With TASK on r2SCAN geometries, we obtain for crystalline InGaZnO4 (R3m) at a substitutional Ti doping level of 1.4×10²¹/cm³ (Zn-site fraction 11.1%) (crystal with separate Ga and Zn layers, neutral dopants in a periodic supercell, undoped r2SCAN lattice parameters, without SOC) (remark: not checked against measurements) a mean energy of the third-lowest majority-spin Ti d level in the conduction band (above the valence band edge) of 5.71 eV, a bottom of the third-lowest majority-spin Ti d level in the conduction band (above the valence band edge) of 5.61 eV, a top of the third-lowest majority-spin Ti d level in the conduction band (above the valence band edge) of 5.86 eV, a filling of the third-lowest majority-spin Ti d level in the conduction band of 0.0 % and a share on Ti of the third-lowest majority-spin Ti d level in the conduction band of 68 %.
With r2SCAN meta-GGA, we obtain for Ti-doped β-Ga2O3 (C2/m, 4.17% of Ga sites substituted, 1.6×10²¹ cm⁻³) (periodic neutral impurity centers of C1h symmetry, 6 O in the first coordination shell, pristine r2SCAN lattice vectors, non-SOC calculation) (remark: not checked against measurements; dopant states pin the Fermi level, so the carrier count is an estimate) a mean energy of the third-lowest majority-spin Ti d level in the conduction band (above the valence band edge) of 6.54 eV, a bottom of the third-lowest majority-spin Ti d level in the conduction band (above the valence band edge) of 5.81 eV, a top of the third-lowest majority-spin Ti d level in the conduction band (above the valence band edge) of 7.31 eV, a filling of the third-lowest majority-spin Ti d level in the conduction band of 0.0 % and a share on Ti of the third-lowest majority-spin Ti d level in the conduction band of 36 %.